| Compound | Method | Work of separation (WoS) [J m-2] | d$_{min}$ (film–substrate) [angstrom] | Contact potential difference [eV] |
|---|---|---|---|---|
| P4/mmm NbIr(110) on P4/mmm FePd(100) | r²SCAN+rVV10 | 4.21 | 2.38 | 0.553 |